DFT results

Crystal, Space group, Case, Functional, Remark, Result
zinc-blende MgSe, F-43m, under biaxial strain of -1.5% in the (001) plane, LDA, -, mean atomic volume 25.2 Å³ per atom
H6KNaRbRh, P3m1, -, HISS+SOC, -, calculated smallest valence-to-conduction band gap at the same k-point 4.985 eV
NaLiZnSe2, P3m1, -, PBEsol, doubtful, "mean electronic dielectric constant ε∞ 5.815; lattice thermal conductivity at 300 K, averaged over x, y and z 2.917 W/m-K; 300 K lattice thermal conductivity (LTC) transverse to the c axis 3.698 W/m-K; κL along the c axis at 300 K 1.355 W/m-K; Tr(κL)/3 at 300 K with zero isotopic mass variance 2.971 W/m-K; long-wavelength refractive index n∞ averaged over polarisation directions 2.411"
ZrGeO4, Cmmm, -1.5% biaxial strain in the (001) plane, r2SCAN, -, frequency of the lowest Γ-point optical mode (negative values denote imaginary frequencies) 110.8 cm^-1; mean electronic dielectric constant ε∞ 4.471; long-wavelength refractive index n∞ averaged over polarisation directions 2.115
Al2InP3, Immm, -, HSE03, without LO-TO splitting, highest optical phonon frequency at Γ 325 cm^-1
CuTe2Tl, I-42d, -, SOGGA, -, mean atomic volume 30.2 Å³ per atom
ClCsO6Pd, P312, -, HSE06, -, calculated smallest valence-to-conduction band gap at the same k-point 3.303 eV
ordered In0.75Ga0.25Te, Cmcm, -, mBEEF, doubtful: it includes the strain energy of another functional's geometry, ΔHf -0.29 eV/atom
HfIr2Zn, P4/mmm, -, HSEsol+SOC, -, "near-Fermi-level density of states (DOS, window half-width ≈ 0.2 eV) 0.118 states/eV per atom"
GdCo3Pt2, P6/mmm, -, PBEsol, -, "near-Fermi-level density of states (DOS, window half-width ≈ 0.4 eV) 1.259 states/eV per atom; spin polarisation in the vicinity of the Fermi level -61.22 %; Γ-point frequency of the computational cell's topmost phonon branch 256.9 cm^-1; maximum site-projected spin moment 6.836 μB"
ilmenite-type O3SiZn, R-3, -, r2SCAN+D3(BJ), -, static dielectric constant κ 12.0
MoRuVW, F-43m, -, LDA, -, B0 302 GPa
BaIn2O4, I41/amd, -, r2SCAN, -, frequency of the lowest Γ-point optical mode (negative values denote imaginary frequencies) 99.59 cm^-1; mean electronic dielectric constant ε∞ 4.024; long-wavelength refractive index n∞ averaged over polarisation directions 2.006; birefringence (ne − no) 0.000
BrIPb, P21/m, under biaxial strain of +1% in the (100) plane, rVV10, -, mean atomic volume 40.2 Å³ per atom
NaInSiF6, P312, -, PET-MAD-S 1.6 (machine-learned potential), -, ΔHf -3.03 eV/atom
AgZn2Zr, P4/mmm, -, r2SCAN, -, "near-Fermi-level density of states (DOS, window half-width ≈ 0.2 eV) 0.518 states/eV per atom; average Fermi velocity 6.146 10⁵ m/s; directionally averaged bare plasma frequency 5.996 eV; unscreened plasma energy in the basal plane 5.990 eV; unscreened plasma frequency along c 6.007 eV; direction-averaged resistivity scaling figure of merit (ρ0λ) 9.599 10⁻¹⁶ Ω m²"
Sr2AgAuO4, C2/m, -, HSE06, -, calculated bandgap energy 1.88 eV
ordered VGe0.25Sn0.75, P-43m, -, HSE06, not the ground state, frequency of the lowest Γ-point optical mode (negative values denote imaginary frequencies) -79.00 cm^-1
Al2Ni4ScZr, P-6m2, -, PET-OMat-S (machine-learned potential), -, frequency of the lowest Γ-point optical mode (negative values denote imaginary frequencies) 116.0 cm^-1
C2TiV3, P3m1, -, r2SCAN, -, "near-Fermi-level density of states (DOS, window half-width ≈ 0.2 eV) 0.695 states/eV per atom; directionally averaged bare plasma frequency 2.943 eV; unscreened plasma energy in the basal plane 3.003 eV; unscreened plasma frequency along c 2.820 eV; direction-averaged resistivity scaling figure of merit (ρ0λ) 13.24 10⁻¹⁶ Ω m²; ρλ figure of merit for basal-plane transport 12.74 10⁻¹⁶ Ω m²"
Ca2Zn2OSe2F2, I4/mmm, -, PBEsol, -, calculated smallest valence-to-conduction band gap at the same k-point 2.506 eV
Cs2Pb2Se4Sr, C2/m, under biaxial strain of -0.5% in the (001) plane, SevenNet-l3i5 (machine-learned potential), -, strain energy per atom 0.196 meV/atom; mean in-plane stress (negative in compression) -0.163 GPa
MoW3Se12, R-3, -, PET-OMAD-S (machine-learned potential), -, mean atomic volume 21.7 Å³ per atom
K2NaP, Fm-3m, -, BEEF-vdW, -, elastic constant C11 13.58 GPa; elastic constant C12 16.55 GPa; elastic constant C44 17.08 GPa